Ti2WCu (P4/mmm), on the lattice of Ti2WAl by r2SCAN+rVV10 => calculated band gap 0.00 eV
MnCu2SnTe3Se (Cm), on the lattice of MgCu2SnTe3Se by hybrid DFT (HSE06) => magnetic moment 0.62 μB/atom
CoCuAu8 (Cmmm) by DFT-PBEsol (remark: not the ground state) => lowest optical phonon at the zone centre (negative if imaginary) 50.77 cm⁻¹
Zr4B2TeSe (P-6m2), on the lattice of Zr4C2TeSe by TPSS => density of states within about 0.2 eV of the Fermi level 0.506 states/eV per atom
BiS3Sc (R3c), +1.6% uniaxial strain along [1-100] by hybrid DFT (HSE06) (remark: without LO-TO splitting) => highest zone-center phonon 342 cm-1
InRbS2 (I-4m2) by DFT (r2SCAN) (remark: without LO-TO splitting) => highest zone-center phonon 295 cm-1
AsGaNi5 (P4/mmm) by hybrid DFT (HSE06) => density of states within about 0.2 eV of the Fermi level 0.106 states/eV per atom
GeO8SiZr2 (I-4m2) by hybrid DFT (HSE06) => calculated smallest direct gap 6.720 eV